Relaxed structures from a DFT study of Mo at the coincidence interface of Cu(111) with Ta-terminated WC-type TaN(0001)

They can include metastable forms and reference structures, such as a clean host or a free molecule. Learned potentials proposed many of the starting structures, and made any amorphous part.

A slab (Cu84MoN27Ta36, net moment 1.1 μB), relaxed in r2SCAN with the first 30 atoms held:
148
Lattice="7.5849 4.3791 0 -7.5849 4.3791 0 0 0 36.35" pbc="T T F"
N 2.486 1.462 13.709
N -0.051 2.927 13.709
N 5.006 2.927 13.709
N -2.579 4.377 13.709
N 2.478 4.377 13.709
N 7.534 4.377 13.709
N -0.042 5.842 13.709
N 5.014 5.842 13.709
N 2.478 7.306 13.709
Ta -0.865 1.463 15.178
Ta -3.431 2.9 15.178
Ta 1.625 2.899 15.178
Ta -5.961 4.404 15.178
Ta -0.904 4.404 15.178
Ta 4.153 4.404 15.178
Ta -3.393 5.842 15.178
Ta 1.663 5.842 15.178
Ta -0.903 7.279 15.178
Cu -1.906 1.466 17.493
Cu 0.795 1.462 17.453
Cu -5.442 3.501 17.493
Cu -0.385 3.501 17.493
Cu 4.671 3.501 17.493
Cu -2.908 3.8 17.493
Cu 2.148 3.8 17.493
Cu -4.435 5.845 17.493
Cu -1.733 5.841 17.453
Cu 0.622 5.845 17.493
Cu 3.323 5.841 17.453
Cu -0.38 8.179 17.493
Mo 7.536 4.382 4.564
Ta -0.889 1.459 6.499
Ta -3.422 2.916 6.487
Ta 1.632 2.913 6.488
Ta -5.952 4.382 6.499
Ta -0.884 4.382 6.487
Ta 4.176 4.382 6.488
Ta -3.423 5.848 6.488
Ta 1.632 5.851 6.489
Ta -0.888 7.305 6.499
N 2.48 4.382 7.94
N 2.487 1.488 7.979
N -0.029 2.941 7.979
N 4.983 2.929 7.979
N -2.576 4.382 7.961
N 7.537 4.382 7.979
N -0.029 5.823 7.979
N 4.984 5.835 7.979
N 2.487 7.276 7.979
Ta -0.891 1.464 9.39
Ta -3.42 2.92 9.385
Ta 1.639 2.924 9.383
Ta -5.945 4.382 9.389
Ta -0.889 4.382 9.385
Ta 4.163 4.382 9.383
Ta -3.42 5.843 9.385
Ta 1.639 5.839 9.384
Ta -0.891 7.3 9.389
N 2.481 1.463 10.84
N -0.048 2.923 10.84
N 5.008 2.922 10.84
N -2.576 4.382 10.84
N 2.48 4.381 10.838
N 7.537 4.381 10.838
N -0.047 5.841 10.84
N 5.008 5.841 10.84
N 2.481 7.301 10.84
Ta -0.891 1.462 12.283
Ta -3.418 2.922 12.283
Ta 1.638 2.922 12.283
Ta -5.946 4.381 12.283
Ta -0.89 4.381 12.283
Ta 4.166 4.381 12.283
Ta -3.419 5.841 12.283
Ta 1.638 5.841 12.283
Ta -0.89 7.301 12.283
Cu -0.476 0.774 19.571
Cu -4.214 2.92 19.571
Cu -1.726 2.926 19.564
Cu 0.842 2.92 19.571
Cu 3.331 2.926 19.564
Cu -5.543 5.084 19.572
Cu -0.486 5.084 19.573
Cu 4.571 5.084 19.572
Cu -3.004 5.153 19.571
Cu 2.053 5.153 19.571
Cu -1.686 7.299 19.571
Cu 0.802 7.305 19.564
Cu -2.98 2.193 21.637
Cu -0.453 2.206 21.637
Cu 2.076 2.192 21.637
Cu -6.786 4.386 21.638
Cu -4.249 4.389 21.633
Cu -1.729 4.386 21.638
Cu 0.807 4.389 21.633
Cu 3.327 4.386 21.638
Cu 5.864 4.389 21.633
Cu -2.981 6.585 21.637
Cu -0.452 6.572 21.637
Cu 2.075 6.585 21.637
Cu -1.715 1.471 23.701
Cu 0.812 1.471 23.701
Cu -5.509 3.663 23.703
Cu -2.982 3.66 23.703
Cu -0.452 3.663 23.703
Cu 2.075 3.66 23.703
Cu 4.605 3.663 23.703
Cu -4.243 5.85 23.701
Cu -1.716 5.851 23.701
Cu 0.814 5.85 23.701
Cu 3.34 5.851 23.701
Cu -0.453 8.039 23.703
Cu -0.447 0.745 25.767
Cu -4.24 2.934 25.767
Cu -1.711 2.934 25.767
Cu 0.817 2.934 25.767
Cu 3.346 2.934 25.767
Cu -5.504 5.124 25.767
Cu -2.975 5.124 25.767
Cu -0.447 5.124 25.767
Cu 2.082 5.124 25.767
Cu 4.609 5.124 25.767
Cu -1.711 7.313 25.767
Cu 0.817 7.313 25.767
Cu -2.97 2.208 27.826
Cu -0.441 2.207 27.827
Cu 2.087 2.208 27.826
Cu -6.762 4.397 27.826
Cu -4.234 4.398 27.826
Cu -1.705 4.397 27.826
Cu 0.823 4.398 27.826
Cu 3.351 4.397 27.826
Cu 5.88 4.397 27.826
Cu -2.969 6.586 27.827
Cu -0.441 6.587 27.826
Cu 2.088 6.586 27.827
Cu -1.704 1.478 29.867
Cu 0.824 1.478 29.868
Cu -5.497 3.668 29.867
Cu -2.969 3.668 29.867
Cu -0.44 3.668 29.867
Cu 2.087 3.668 29.867
Cu 4.616 3.668 29.867
Cu -4.233 5.857 29.867
Cu -1.704 5.857 29.868
Cu 0.824 5.857 29.867
Cu 3.352 5.857 29.868
Cu -0.441 8.047 29.867
